{"compound": "wurtzite gallium(III) nitride", "space_group": "P6_3mc, No. 186", "system": "Mn–N complex (Mn(Ga)–N(i)), charge +1, spin 2, about Cs symmetry, nucleus: Mn with 5 N at 1.83 to 2.03 Å, part of the defect and with the most spin", "method": "r2SCAN on HSE06 geometries", "remark": "transition-metal guests' couplings missed their lab check; a state with opposed spins is lower; not HSE06's ground state; the orbital term is left out, and may be large", "isotropic ⁵⁵Mn HFC a_iso [MHz]": -55.8, "axial hyperfine constant b(⁵⁵Mn) (A∥ = A_iso + 2b) [MHz]": -18.3}